Calculated properties

RhPd2In6 (P-3m1) was studied in PET-MAD-S 1.6 (machine-learned potential) (remark: without LO-TO splitting), where its highest Γ-point phonon frequency equals 169 cm⁻¹.

Within PET-OMAD-S (machine-learned potential), Ti4InBiN2 (P-6m2) (remark: without LO-TO splitting) is found to have a highest Γ-point phonon frequency of 556 cm⁻¹.

Within rVV10, rhombohedral Sb1 Se3 Si1 (R-3, #148) (remark: without LO-TO splitting) is found to have a highest Γ-point phonon frequency of 509 cm⁻¹.

Within PET-MAD-S 1.6 (machine-learned potential), orthorhombic Ge3 Pd2 Sc2 (Cmcm, #63) (remark: without LO-TO splitting) is found to have a highest Γ-point phonon frequency of 295 cm⁻¹.

Within PET-OMat-S (machine-learned potential), Tl2MnSiSe4 (I-42m) (remark: not the ground state; without LO-TO splitting) is found to have a highest Γ-point phonon frequency of 392 cm⁻¹.

tetragonal Cu2 Ni1 Si1 (I-4m2, #119) was studied in MACE-MPA-0 (machine-learned potential) (remark: without LO-TO splitting), where its highest Γ-point phonon frequency equals 284 cm⁻¹.

WPtNi2 (I-4m2) was studied in PBEsol (remark: without LO-TO splitting), where its highest Γ-point phonon frequency equals 255 cm⁻¹.

Within PBEsol, monoclinic Ba2 O7 Ta2 (C2/m, #12) (remark: without LO-TO splitting) is found to have a highest Γ-point phonon frequency of 912 cm⁻¹.

Within PBEsol, tetragonal Hf1 Pd2 Si2 (I4/mmm, #139) (remark: without LO-TO splitting) is found to have a highest Γ-point phonon frequency of 551 cm⁻¹.

Within PET-OMat-S (machine-learned potential), hexagonal Al3 In2 Pd1 Y3 (P-62m, #189) (remark: without LO-TO splitting) is found to have a highest Γ-point phonon frequency of 292 cm⁻¹.

Ti7Ni6 (R-3m) was studied in MEAM (force field) (remark: without LO-TO splitting), where its highest Γ-point phonon frequency equals 336 cm⁻¹.

Hf2NbGa (P4/mmm) was studied in PBEsol (remark: without LO-TO splitting), where its highest Γ-point phonon frequency equals 184 cm⁻¹.